Computed values

At the r²SCAN level, Ba3In2Ga3 (space group P63/mmc) shows an absorption of a small sphere in water (400 to 700 nm) of 14 μm²/μm³ and an absorption of a small sphere in water (700 to 1350 nm) of 4.6 μm²/μm³. According to r²SCAN, LaYGe (space group I4/mmm) has an absorption of a small sphere in water (400 to 700 nm) of 17 μm²/μm³ and an absorption of a small sphere in water (700 to 1350 nm) of 5.0 μm²/μm³. According to r²SCAN, trigonal CrMn₂ (space group P-3m1, no. 164) has an absorption of a small sphere in water (400 to 700 nm) of 15 μm²/μm³ and an absorption of a small sphere in water (700 to 1350 nm) of 11 μm²/μm³. According to r²SCAN, orthorhombic Ru₂GeAs (space group Pmc2₁, no. 26) has an absorption of a small sphere in water (400 to 700 nm) of 9.8 μm²/μm³ and an absorption of a small sphere in water (700 to 1350 nm) of 3.5 μm²/μm³.